Calculated properties

DFT-LDA run on InTl2NaF6 (No. 225) finished: reflectance at 58.4 nm by TDDFT = 1.5 %, reflectance at 30.4 nm by TDDFT = 0.85 %, depth of absorption at 58.4 nm by TDDFT = 18.6 nm, depth of absorption at 30.4 nm by TDDFT = 13.8 nm